Q: What does DFT-r2SCAN give for Sr5Se4Te (Immm)?
A: The minimum optical phonon frequency ω_min at the Γ point (imaginary modes negative) is 57.64 cm-1, the average high-frequency dielectric constant is 4.836 and the n_avg (long-wavelength limit, mean over directions) is 2.199.

Task: estimate the DFT-HSE06 result for YZrF6 (Fm-3m) (on the lattice of ScZrF6).
Answer: minimum optical phonon frequency ω_min at the Γ point (imaginary modes negative) -445.8 cm-1

Task: estimate the MACE-MPA-0 (machine-learned potential) result for Ga3SbN3As (P3m1, trigonal) (on the lattice of Ga3AlN3As) (remark: doubtful: this method may have relaxed the cell to another structure than the given one).
Answer: minimum optical phonon frequency ω_min at the Γ point (imaginary modes negative) -32.74 cm-1

Task: estimate the DFT-PBEsol result for Cd2Cs2F4BrCl (I4mm, tetragonal).
Answer: minimum optical phonon frequency ω_min at the Γ point (imaginary modes negative) 48.02 cm-1, average high-frequency dielectric constant 2.697, n_avg (long-wavelength limit, mean over directions) 1.642 and birefringence (ne − no) 0.054

Task: estimate the DFT-PBEsol result for Al4Pt (R-3m, rhombohedral).
Answer: minimum optical phonon frequency ω_min at the Γ point (imaginary modes negative) 85.19 cm-1

Q: What does SevenNet-0 (machine-learned potential) give for ordered In0.4Al0.6As0.4Sb0.6 (R3m, rhombohedral) (-3% biaxial strain in the (0001) plane)?
A: The minimum optical phonon frequency ω_min at the Γ point (imaginary modes negative) is 28.52 cm-1.

Q: What does DFT-PBEsol give for W2N (P63/mmc, hexagonal) (+0.8% biaxial strain in the (0001) plane)?
A: The minimum optical phonon frequency ω_min at the Γ point (imaginary modes negative) is 42.41 cm-1.

Task: estimate the DFT-r2SCAN result for KP3 (I4/mcm).
Answer: minimum optical phonon frequency ω_min at the Γ point (imaginary modes negative) 26.53 cm-1, average high-frequency dielectric constant 5.133 and n_avg (long-wavelength limit, mean over directions) 2.266

Q: What does DFT-PBEsol give for NbFeF6 (Fm-3m, cubic)?
A: The minimum optical phonon frequency ω_min at the Γ point (imaginary modes negative) is 36.57 cm-1.

Task: estimate the DFT-r2SCAN result for TiGe2 (I4/mmm, tetragonal).
Answer: minimum optical phonon frequency ω_min at the Γ point (imaginary modes negative) 125.5 cm-1

Task: estimate the DFT-PBEsol result for SnSi5 (C2/m, monoclinic).
Answer: minimum optical phonon frequency ω_min at the Γ point (imaginary modes negative) 56.70 cm-1

Task: estimate the MACE-MPA-0 (machine-learned potential) result for Ga3CuSr (I4mm, tetragonal).
Answer: minimum optical phonon frequency ω_min at the Γ point (imaginary modes negative) 78.30 cm-1